DFT results

## ZrCaK2Se4 in P2/m, no. 10
r2SCAN+rVV10 shifted to the HSE06 gap results
long-wavelength index of refraction: 2.44
electronic contribution to the dielectric constant: 5.93
index of refraction n for 589 nm light: 2.70
optical birefringence (λ → ∞): 0.221
birefringence at a wavelength of 589 nm: 0.356
direct absorption onset at α = 1 μm⁻¹: 1.74 eV

## η-InCu2
r2SCAN meta-GGA results
mean Bader charge on copper atoms: -0.15 e
mean Bader charge on indium atoms: 0.31 e

## RuSrO3 in Cm, no. 8
r2SCAN meta-GGA results
formation energy from the elements: -2.0 eV per atom

## Cs2Rb3OsO6 in C2/m
r2SCAN meta-GGA results
valence-band hole effective mass at an angle of 10° to the reciprocal axis a*: 6.3 m0
effective hole mass along a direction tilted 10° from the c axis: 11 m0
effective hole mass parallel to b: 16 m0

## ZnCaSr2N in P4/mmm, no. 123
r2SCAN+rVV10 results
NN Ca–N separation: 2.41 Å
NN Sr–N separation: 2.62 Å
NN Sr–Zn separation: 3.56 Å

## PuThBa2O6 in C2/m, no. 12
r2SCAN+U results
depth of the opposite-spin VBM below the overall VBM: 1.10 eV
onset of opposite-spin states above the bottom of the conduction band: 1.07 eV

## GaRhNb2 in Pmmm, no. 47
r2SCAN meta-GGA results
interband ε2 at 3 eV: 19
interband ε2 at 5 eV: 11

## SnTmLi in P63mc, no. 186
r2SCAN meta-GGA results
density of states at the Fermi energy including spin-orbit interaction: 0.18 per eV per atom